Calculated properties

a-InGaZnO4 at a low density of 4.75 g/cm³, Zn atom (with a share of the trapped electrons; neighbours O at 1.96, 1.98 and 2.12 Å; nearest metal In at 2.58 Å; 1.74 Å from the defect) at an O vacancy (charge 0; the missing O was bonded to 1 In, 1 Ga and 1 Zn; nearest metals In at 1.5 Å, Zn at 1.7 Å, Ga at 2.7 Å, Zn at 2.9 Å and Zn at 3.5 Å) by r2SCAN (remark: such values missed their lab check; a learned potential made the glass; includes a lasting rearrangement of the glass) -> quadrupole coupling C_Q of ⁶⁷Zn 15.7 MHz, field-gradient asymmetry η 0.67